First-principles data

Crystal, Space group, Theory, Result
orthorhombic GeNOTl, No. 29, HSE06, computed least direct gap 3.60 eV; computed band gap with spin-orbit coupling 3.31 eV; computed least direct gap with spin-orbit coupling 3.44 eV
LaEu2B2N4, Immm, r2SCAN, formation energy -1.34 eV per atom
orthorhombic Ba2GaLaS5, No. 36, r2SCAN+rVV10, elastic constant (C11) 94.2 GPa; elastic constant (C12) 29.6 GPa; elastic constant (C13) 33.2 GPa; elastic constant (C22) 57.4 GPa; elastic constant (C23) 34.4 GPa; elastic constant (C33) 59.9 GPa
orthorhombic Al4BaO7, No. 31, r2SCAN + SOC, valence spin splitting 0.00 meV; conduction spin splitting 0.00 meV
tetragonal AlAu3Ga4Y2, No. 115, r2SCAN, nearest neighbours (Au–Ga) 2.47 Å; nearest neighbours (Ga–Al) 2.61 Å; nearest neighbours (Y–Ga) 3.13 Å
monoclinic Ga9Rh2, No. 7, r2SCAN, mean Bader basin volume (Rh) 18.5 Å³; mean Bader basin volume (Ga) 15.8 Å³
SrMg5, P6/mmm, r2SCAN, elastic constant (C11) 55.6 GPa; elastic constant (C12) 21.1 GPa; elastic constant (C13) 13.7 GPa; elastic constant (C33) 74.6 GPa; elastic constant (C44) 24.9 GPa
tetragonal RuZn3, No. 139, r2SCAN, unscreened plasma energy of free electrons 3.37 eV; least unscreened plasma energy over polarisations 3.03 eV; lowest plasmon 15.49 eV; sunlight absorbed by an opaque piece 49 %; daylight through a 10 nm film 26 %; width of hyperbolic range 0.00 eV